DFT results

Compound, Functional, Remark, Barrier height for holes going from the film to the substrate [eV], Barrier height for electrons going from the substrate to the film [eV], expt.
K2PtCl6 (111)/cubic HfO2 (111) heterointerface, r2SCAN+rVV10 with HSE06 band edges, -, -0.481, -2.99, -
Ba5Nb4O15 (0001)/MoSe2 (0001) heterointerface, r2SCAN+rVV10 with HSE06 band edges, -, -0.923, 1.78, -
"Mg2Si (111)/Si (110) heterointerface, fit 2", r2SCAN+rVV10 with HSE06 band edges, -, 0.187, -0.391, "Mg2Si on Si: Schottky barrier for electrons 0.52 eV (n-type, annealed contact)"
"TiS3 (10-1)/Ge (111) heterointerface, fit 4", r2SCAN+rVV10 with HSE06 band edges, -, -0.469, -0.0537, -
MnSe (100)/Rb2S3 (010) heterointerface, r2SCAN+rVV10 with HSE06 band edges, -, 1.26, 1.06, -
"BaO (100)/GaP (110) heterointerface, fit 2", r2SCAN+rVV10 with HSE06 band edges, -, -0.972, 0.0422, -
C2/c GdNbO4(010) on C2/c Nb2O5(111), r2SCAN+rVV10 with HSE06 band edges, 4f levels left out, -0.133, 0.947, -
Zn2V2O7 (111)/TiO2 (100) [P42/mnm] heterointerface, r2SCAN+rVV10 with HSE06 band edges, -, -0.413, -0.336, -